DFT results

| crystal | case | method | remark | quadrupole coupling C_Q of ¹⁷O [MHz] |
|---|---|---|---|---|
| amorphous InGaZnO$_{4}$ cooled from the melt at 270 K/ps | O atom (bonded to 2 In and 1 Zn; to 3 In and 1 Zn without the defect; 2.75 Å from the defect) at an O vacancy holding one H (charge +1; as H on metal; the missing O was bonded to 2 In, 1 Ga and 1 Zn; nearest metals Ga at 1.8 Å, Zn at 2.2 Å, In at 2.6 Å, In at 2.8 Å and Ga at 3.3 Å) | LAK on r2SCAN geometries | such values missed their lab check; a learned potential made the glass | -3.40 |
| In-Ga-Zn oxide (amorphous, 3:2:1 metal atomic ratio) | O atom (bonded to 1 In, 1 Ga and 1 Zn; 2.53 Å from the defect) at an O vacancy holding two H (charge +2; as one H on metal and a hydroxyl; the missing O was bonded to 2 In and 1 Zn; nearest metals In at 1.9 Å, Zn at 2.3 Å, In at 2.6 Å, Ga at 2.9 Å and Ga at 3.3 Å) | LAK on r2SCAN geometries | such values missed their lab check; a learned potential made the glass | 5.12 |